{"formula": "ZrOsIrAl", "sg": "F4̄3m, #216", "xc": "PET-OMAD-S+D3(BJ) (machine-learned potential)", "energy of formation [eV/atom]": -0.71}
{"formula": "K₂NaAs", "sg": "F4̄3m, #216", "xc": "MACE-MPA-0 (machine-learned potential)", "energy of formation [eV/atom]": -0.31}
{"formula": "InGaO3", "sg": "R32", "xc": "vdW-DF", "remark": "doubtful: it includes the strain energy of another functional's geometry", "energy of formation [eV/atom]": -1.74}
{"formula": "PbCl₃", "sg": "Fm3̄m, #225", "xc": "PBEsol", "energy of formation [eV/atom]": -0.78}